| formula | space group | system | theory | theoretical band gap [eV] |
|---|---|---|---|---|
| Ag2RaSiSe4 (010) surface | I222 | t_film = 10.9 Å | r2SCAN meta-GGA | 1.5 |
| Ga2Ca3Ge2 | Immm | - | HSE06 hybrid DFT | 0.0 |
| Pt2YMg | Fm-3m | - | DFT (PBEsol) | 0.0 |
| Zn5Pd | Cmmm | - | HSE06 hybrid DFT | 0.0 |
| BaSe2 | C2/c | - | HSE06@PBE | 1.3 |
| ZrGe5N8 | I-4 | - | HSE06 hybrid DFT | 2.9 |
| NiPtCo2Fe2 (10-10) surface | P-3m1 | t_film = 10.5 Å | HSEsol | 0.0 |
| Pd3MoHf4 (110) surface | P4/mmm | t_film = 11.5 Å | DFT (PBEsol) | 0.0 |
| Al3Pd4Zr (10-10) surface | R-3m | t_film = 5.0 Å | DFT (PBEsol) | 0.0 |
| TaCuSrS4 (010) surface | P2_1/m | t_film = 8.3 Å | HSE06 hybrid DFT | 3.1 |
| Mg2PdAu8 | C2/m | (110) surface, 3.9 Å film | r2SCAN meta-GGA | 0.0 |
| Ni3Pt5Co2 (100) surface | C2/m | t_film = 4.1 Å | DFT (PBEsol) | 0.0 |
| Zr2SnTiTe8 | C2/m | - | rev-vdW-DF2 | 0.0 |
| TiTa5Pt2 | P-4m2 | - | HSE06 hybrid DFT | 0.0 |
| NiCo4V4 | I4/mmm | - | DFT (PBEsol) | 0.0 |
| Fe3Pd4Co | I4/mmm | - | HSE06 hybrid DFT | 0.0 |